Calculated properties

B3N2P (space group I-4m2)
functional: LDA (VWN)
computed band gap: 1.30 eV

potassium thallium indium iodide (K2TlInI4) (space group P2/m, #10)
functional: DFT (LDA)
computed band gap: 2.45 eV

intermetallic Hf2Pd2LiAg (space group Amm2, #38)
functional: WC
computed band gap: 0.00 eV

B1 SrO, +3.6% shear strain between [001] and [110]
functional: N12
computed band gap: 3.32 eV
lab value: unstrained SrO (Fm-3m): band gap 5.8 eV

Al3As2N (space group Cmc21, #36)
functional: DFT (LDA)
computed band gap: 1.47 eV

zirconium platinum palladium germanide (Zr2PtPdGe2) (space group P-6m2, #187)
functional: DFT (LDA)
computed band gap: 0.00 eV

Gd2In2Se5S (space group Cm)
functional: HSE06+D3(BJ)
computed band gap: 1.17 eV

intermetallic Fe3Al (space group Fm-3m, #225), +2% biaxial strain in the (001) plane
functional: DFT-HSE06
computed band gap: 0.00 eV
lab value: unstrained Fe3Al (Fm-3m): band gap 0 eV (metallic, no gap)

Sr4SbTe2Cl (space group I4/mmm, #139), +2.4% biaxial strain in the (100) plane
functional: r2SCAN50
computed band gap: 3.92 eV

Hg3SeTe2 (space group I-4m2, #119)
functional: LDA+SOC
computed band gap: 0.00 eV

SnPS3 (space group R-3, #148), -1% uniaxial strain along [11-20]
functional: DFT-HSE06
computed band gap: 2.07 eV

CsLiGeF6 (space group P312, #149), -1.5% biaxial strain in the (0001) plane
functional: DFT-HSE06
computed band gap: 8.50 eV

manganese platinum arsenide (Mn3PtAs) (space group P-4m2, #115)
functional: DFT-HSE06
computed band gap: 0.00 eV

WCuIrRh (space group F222)
functional: MS2
computed band gap: 0.00 eV

C2F6O3 (space group P-1), at 4.5 GPa
functional: HSE06+D3(BJ)
computed band gap: 7.84 eV

intermetallic FeCoNi4 (space group Pmm2, #25)
functional: DFT-HSE06
computed band gap: 0.00 eV

intermetallic In3Ga (space group Pm-3m, #221), on the lattice of In3Sn
functional: DFT-HSE06
computed band gap: 0.00 eV

intermetallic La2CuZn (space group R3m, #160)
functional: HSE06+D3(BJ)
remark: doubtful: it relaxed to a cell whose proportions differ from the given one's by over 8%
computed band gap: 0.00 eV

MoCd4 (space group Im-3m), on the lattice of MoIn4
functional: HISS
computed band gap: 0.00 eV

nickel bismuth selenide (NiBiSe) (space group Pmn21, #31)
functional: PBEsol+DMFT
computed band gap: 0.00 eV

PbZn3Se2Te2 (space group Amm2)
functional: DD-r2SCANH
computed band gap: 1.72 eV

cesium lithium iodide (CsLiI2) (space group Immm, #71)
functional: DD-RSH-CAM
computed band gap: 6.28 eV

titanium vanadium germanide (TiVGe) (space group I4/mmm, #139)
functional: DFT-r2SCAN
computed band gap: 0.00 eV

Cd3S2Se (space group Cmc21, #36)
functional: DFT-PBEsol
computed band gap: 0.90 eV

orthorhombic BaSi2, -2% uniaxial strain along [010]
functional: PBEsol+D3
computed band gap: 0.84 eV
lab value: unstrained BaSi2 (orthorhombic, BaSi2 type, Pnma): band gap 1.3 eV (300 K, indirect; one of two listed values)

TiPdGe (space group F-43m), +1.5% biaxial strain in the (110) plane
functional: WC
computed band gap: 0.54 eV

Be2TeSe (space group Cmmm, #65)
functional: DFT-HSE06
computed band gap: 3.13 eV

intermetallic TiTa4Mo (space group C2/m, #12), +0.75% uniaxial strain along [100]
functional: DFT-HSE06
computed band gap: 0.00 eV

Sr2GeO4 (space group P21/m, #11), at 4 GPa
functional: r2SCANh
computed band gap: 5.51 eV

indium gallium aluminum arsenide (In3Ga3AlAs7) (space group R3m, #160)
functional: DFT (LDA)
computed band gap: 0.00 eV

cesium sodium hydride (Cs2Na3H5) (space group C2/m, #12)
functional: DFT-PBEsol
computed band gap: 2.69 eV

Sr3MgO (space group Pm-3m)
functional: HISS
computed band gap: 0.00 eV